Simulation summary

r2SCAN run on Mg₃MoO₆ [R3], antimony substituting for magnesium (site 1 of 3), 1/21 substitution finished: a = 5.142 Å, cell parameter along the c axis = 13.86 Å, ⟨d⟩ from the doped site to its 6 NNs = 2.006 Å, change in cell volume per atom = 1.054 %
HSE06 run on Zr₃GeO₈ [I-42m], silver substituting for germanium, 1/4 substitution finished: a = 5.035 Å, cell parameter along the c axis = 10.47 Å, ⟨d⟩ from the doped site to its 4 NNs = 1.972 Å, change in cell volume per atom = 1.496 %
r2SCAN run on LaYSiO₅ [Pc], indium substituting for silicon (site 1 of 2), 1/4 substitution finished: a = 9.389 Å, b = 7.436 Å, cell parameter along the c axis = 6.812 Å, ⟨d⟩ from the doped site to its 4 NNs = 2.058 Å, change in cell volume per atom = 4.052 %
r2SCAN run on δ-Al3Ni2 [P-3m1], Ag substituting for Ni, 1 in 12 finished: a = 4.027 Å, cell parameter along the c axis = 4.912 Å, ⟨d⟩ from the doped site to its 11 NNs = 2.636 Å, change in cell volume per atom = 2.303 %
r2SCAN run on magnesium boron nitride (Mg₃BN₃) [P6₃/mmc], chromium substituting for magnesium (4-fold site), 1/18 substitution finished: a = 3.529 Å, cell parameter along the c axis = 15.98 Å, ⟨d⟩ from the doped site to its 4 NNs = 2.129 Å, change in cell volume per atom = -0.070 %
r2SCAN run on Sc₄PdCu₂Ga [R-3m] finished: a = 4.636 Å, cell parameter along the c axis = 22.77 Å, crystallographic density Dx = 5.679 g/cm3, mean distance to the closest neighbouring atom = 2.818 Å, separation of the closest pair of atoms = 2.807 Å
PBEsol run on La2CoZnBi [P4/mmm] finished: a = 5.173 Å, cell parameter along the c axis = 4.666 Å
r2SCAN run on SnSi₅ [P1], germanium substituting for silicon (site 8 of 10), 1/30 substitution finished: a = 3.977 Å, b = 7.976 Å, cell parameter along the c axis = 8.928 Å, ⟨d⟩ from the doped site to its 4 NNs = 2.432 Å, change in cell volume per atom = 0.325 %
r2SCAN run on TaW3 [P4/mmm], Ti substituting for W (next to 8 W), 1 in 24 finished: a = 4.518 Å, cell parameter along the c axis = 3.195 Å, ⟨d⟩ from the doped site to its 8 NNs = 2.785 Å, change in cell volume per atom = -0.039 %
r2SCAN run on Zr₅Ga₂C₃ [C2/m] finished: a = 5.786 Å, b = 3.340 Å, cell parameter along the c axis = 16.92 Å
PBEsol run on Ru₅Co [P-3m1], silver substituting for ruthenium (site 5 of 5), Ag doping level: 10% finished: a = 2.678 Å, cell parameter along the c axis = 25.42 Å, ⟨d⟩ from the doped site to its 12 NNs = 2.773 Å, change in cell volume per atom = 2.121 %
r2SCAN run on Ti3Fe4P4 [Immm], V substituting for Ti (6-fold site), 1 in 9 finished: a = 3.548 Å, b = 6.309 Å, cell parameter along the c axis = 11.69 Å, ⟨d⟩ from the doped site to its 6 NNs = 2.549 Å, change in cell volume per atom = -0.560 %
PBEsol run on SnGe₅S₃Te₃ [P1], aluminum substituting for germanium (site 3 of 5), 1/10 substitution finished: a = 4.098 Å, b = 6.942 Å, cell parameter along the c axis = 10.76 Å, average distance from the dopant atom to the nearest neighboring atom = 2.393 Å, change in cell volume per atom = -0.989 %
r2SCAN run on dinickel germanide (Ni₂Ge) [P6₃/mmc], zirconium substituting for nickel (14-fold site), 1/24 substitution finished: a = 4.003 Å, cell parameter along the c axis = 5.154 Å, ⟨d⟩ from the doped site to its 14 NNs = 2.714 Å, change in cell volume per atom = 3.572 %
HSE06 run on AgCNS [Pnnm], selenium substituting for sulfur, Se doping level: 6.25% finished: a = 7.223 Å, b = 11.49 Å, cell parameter along the c axis = 4.282 Å, average distance from the dopant atom to the nearest neighboring atom = 1.815 Å, change in cell volume per atom = 0.643 %
r2SCAN run on NbPt₂ [Immm], indium substituting for niobium, 1/9 substitution finished: a = 2.829 Å, b = 3.950 Å, cell parameter along the c axis = 8.558 Å, ⟨d⟩ from the doped site to its 12 NNs = 2.853 Å, change in cell volume per atom = 0.762 %
r2SCAN run on Ba₂TaRuO₆ [P4/mmm] finished: a = 5.756 Å, cell parameter along the c axis = 4.044 Å
r2SCAN run on MoCoGa [I4mm] finished: a = 2.799 Å, cell parameter along the c axis = 10.03 Å, crystallographic density Dx = 9.497 g/cm3, mean distance to the closest neighbouring atom = 2.496 Å, separation of the closest pair of atoms = 2.458 Å
r2SCAN run on Ti2Pt3Cu3 [R32], Zn substituting for Pt, 1 in 12 finished: a = 6.973 Å, cell parameter along the c axis = 8.082 Å, ⟨d⟩ from the doped site to its 12 NNs = 2.742 Å, change in cell volume per atom = -0.971 %
r2SCAN run on NaLuRuH₆ [F-43m] finished: a = 6.890 Å
r²SCAN+D3(BJ) run on GeSi5C6 [Cm], Al substituting for Si (site 4 of 5), 10% Al finished: a = 10.92 Å, b = 3.063 Å, cell parameter along the c axis = 9.663 Å, ⟨d⟩ from the doped site to its 4 NNs = 1.965 Å, change in cell volume per atom = 1.317 %
r2SCAN run on Mg2RuPt9 [P4/mmm], Ir substituting for Pt (site 3 of 4), 1 in 18 finished: a = 3.902 Å, cell parameter along the c axis = 11.82 Å, ⟨d⟩ from the doped site to its 12 NNs = 2.762 Å, change in cell volume per atom = -0.316 %
HSE06 run on monoclinic lanthanum vanadate, hafnium substituting for vanadium, 1/4 substitution finished: a = 6.870 Å, b = 7.315 Å, cell parameter along the c axis = 8.309 Å, ⟨d⟩ from the doped site to its 4 NNs = 1.984 Å, change in cell volume per atom = 3.439 %
HSE06 run on vacancy-ordered double perovskite K2TiCl6 [Fm-3m] finished: a = 9.961 Å, crystallographic density Dx = 2.277 g/cm3, mean distance to the closest neighbouring atom = 2.601 Å, separation of the closest pair of atoms = 2.337 Å; vs measured: a = 9.78 Å (cubic), density 2.4 g/cm³ (298 K)